When AgSe$_6$Tl$_2$U$_2$ in C2/m is calculated with r2SCAN+rVV10, the U spin moment magnitude (with SOC) is 1.55 Bohr magnetons.
When NaSe$_4$UZr in Imma is calculated with r2SCAN+rVV10, the U spin moment magnitude (with SOC) is 2.30 Bohr magnetons, the Zr spin moment magnitude (with SOC) is 0.21 Bohr magnetons and the total spin moment (SOC included) is 2.86 μB per formula unit.
We ran r2SCAN+rVV10 on MnTe$_4$Y$_2$ in Fd-3m and found that its Mn spin moment magnitude (with SOC) is 4.40 Bohr magnetons.
When Ac2ZnRhO6 in P21/c is calculated with r2SCAN, the Rh spin moment magnitude (with SOC) is 0.51 Bohr magnetons.
When AcAlNpO$_6$ in P312 is calculated with r2SCAN, the Np spin moment magnitude (with SOC) is 0.94 Bohr magnetons and the total spin moment (SOC included) is 0.94 μB per formula unit.
We ran r2SCAN on Nb$_2$TaTi in P4/mmm and found that its Ti spin moment magnitude (with SOC) is 0.38 Bohr magnetons.
When Na2TcI6 in R-3 is calculated with r2SCAN+rVV10, the Tc spin moment magnitude (with SOC) is 2.36 Bohr magnetons.
We ran r2SCAN+U on AcCe$_2$O$_8$U in Pmmm and found that its U spin moment magnitude (with SOC) is 0.79 Bohr magnetons.
We ran r2SCAN+U on CoFeO$_6$Sb in P-31c and found that its Co spin moment magnitude (with SOC) is 1.04 Bohr magnetons, its Fe spin moment magnitude (with SOC) is 4.05 Bohr magnetons and its total spin moment (SOC included) is 6.00 μB per formula unit.
We ran r2SCAN+U on F$_9$NiSn$_3$ in Cc and found that its Ni spin moment magnitude (with SOC) is 1.74 Bohr magnetons.
When BiNp$_2$Rb$_3$Te$_6$ in C2/m is calculated with r2SCAN+rVV10, the Np spin moment magnitude (with SOC) is 3.72 Bohr magnetons.
We ran r2SCAN+U on F$_6$InTl$_2$V in P-1 and found that its V spin moment magnitude (with SOC) is 1.53 Bohr magnetons and its total spin moment (SOC included) is 2.00 μB per formula unit.
We ran r2SCAN on BiEuNO$_5$ in Cm and found that its Eu spin moment magnitude (with SOC) is 6.45 Bohr magnetons and its total spin moment (SOC included) is 6.97 μB per formula unit.
When Ag$_2$MnO$_6$Pu in P-1 is calculated with r2SCAN+U, the Mn spin moment magnitude (with SOC) is 3.26 Bohr magnetons, the Pu spin moment magnitude (with SOC) is 1.56 Bohr magnetons, the O spin moment magnitude (with SOC) is 0.12 Bohr magnetons and the total spin moment (SOC included) is 4.94 μB per formula unit.
When Cr$_3$Cu$_2$HfSe$_8$ in R-3m is calculated with r2SCAN, the Cr spin moment magnitude (with SOC) is 2.91 Bohr magnetons and the total spin moment (SOC included) is 8.54 μB per formula unit.
We ran r2SCAN on Mn$_5$TaTi$_4$ in P4/mmm and found that its Ta spin moment magnitude (with SOC) is 0.17 Bohr magnetons and its total spin moment (SOC included) is 3.80 μB per formula unit.
When Hf$_3$N$_4$U in R-3m is calculated with r2SCAN, the U spin moment magnitude (with SOC) is 1.46 Bohr magnetons and the total spin moment (SOC included) is 1.87 μB per formula unit.
When CuF$_5$Sb in C2/c is calculated with r2SCAN+rVV10, the Cu spin moment magnitude (with SOC) is 0.74 Bohr magnetons.
When Sn3MnKO8 in Cm is calculated with r2SCAN+U, the Mn spin moment magnitude (with SOC) is 3.34 Bohr magnetons and the total spin moment (SOC included) is 4.00 μB per formula unit.
We ran r2SCAN on As$_4$Pa$_3$ in I-43d and found that its Pa spin moment magnitude (with SOC) is 0.62 Bohr magnetons and its total spin moment (SOC included) is 2.49 μB per formula unit.
When Cd$_2$CoF$_8$Pb in P2/m is calculated with r2SCAN+U, the Co spin moment magnitude (with SOC) is 2.70 Bohr magnetons.
When CrFrMo$_2$O$_8$ in P-3m1 is calculated with r2SCAN+U, the Cr spin moment magnitude (with SOC) is 2.37 Bohr magnetons.
When Ca$_3$ScTe$_4$ in Cmmm is calculated with r2SCAN+rVV10, the Sc spin moment magnitude (with SOC) is 0.24 Bohr magnetons and the total spin moment (SOC included) is 0.41 μB per formula unit.
When AgTe$_4$V in C2/m is calculated with r2SCAN+rVV10, the V spin moment magnitude (with SOC) is 1.96 Bohr magnetons.